Calculated properties

crystal; system; method; remark; activation barrier (from the adsorbed state) [eV]; transition-state energy (relative to the separated reactants) [eV]; reverse barrier [eV]
α-SiO2 (cristobalite) (101) functionalized with 4.9 NH2 groups per nm²; etch step (*O)3Si(NH2) + HF(g) → (*O)2SiF(NH2) + *OH (HF breaking the Si-O back bond, with a neighbouring group of the surface as the proton's relay), 1.63 nm² surface cell; RPBE//r²SCAN+rVV10; "r2SCAN+rVV10 missed its lab check on barriers; the surface is metastable, as it has a lower form"; 1.56; 1.13; 1.00